DFT results

Calculations on the (0 0 1) surface of Y<sub>5</sub>Ru<sub>2</sub> (space group C2/c, #15) (10.7 Å thin film) with PBEsol yield a work function of 3.33 eV.